Calculated properties

With r²SCAN+rVV10 with HSE06 band edges, we obtain for the V_F defect in SnF4 (I4/mmm, tetragonal) (Wyckoff site 4e at 0, 0, 0.25, growth conditions giving the lowest defect formation energy) a defect formation energy at the valence band maximum (q = +1) of -2.98 eV, a defect formation energy at the valence band maximum (q = 0) of 1.41 eV and a defect formation energy at the valence band maximum (q = -1) of 6.01 eV.
Calculations on the Br_S defect in Ca2P2S6 (P2_1/c, monoclinic) (Wyckoff site 4e at 0.38, 0.01, 0.76, growth conditions giving the lowest defect formation energy) with r²SCAN with HSE06 band edges yield a defect formation energy at the valence band maximum (q = +1) of -0.54 eV, a defect formation energy at the valence band maximum (q = 0) of 1.68 eV and a defect formation energy at the valence band maximum (q = -1) of 3.97 eV.